{"formula": "V₃LaO₉", "sg": "C222₁, no. 20", "xc": "DFT (r2SCAN)", "ion-clamped dielectric constant (r²SCAN)": 3.67}
{"formula": "CuMg2V2O8", "sg": "P21/c", "xc": "r2SCAN+rVV10", "mass density [g cm⁻³]": 4.00, "energy above the lowest-energy combination of other phases [meV/atom]": 4, "cohesive energy of the solid [eV/atom]": 5.61}
{"formula": "Cu6I5Br", "sg": "P3m1", "case": "(10-16) surface", "xc": "r2SCAN+rVV10", "surface energy per unit area [J/m^2]": 0.21}
{"formula": "NbTi₂Si", "sg": "P4₂/n, no. 86", "case": "double counting: fixed, bands: r2scan, kelvin: 600", "xc": "r2SCAN+DMFT at 600 K with a fixed double counting, paramagnetic", "PM-state E_gap (DMFT) [eV]": 0.0, "DMFT quasiparticle mass enhancement m*/mb": 1.10, "Sommerfeld coefficient γ per formula unit from DMFT [mJ/(mol K²)]": 7.7, "DMFT long-time local moment along one axis in the paramagnetic state, maximum over sites [μ_B]": 0.10, "largest instantaneous local magnetic moment along one axis from DMFT [μ_B]": 1.74}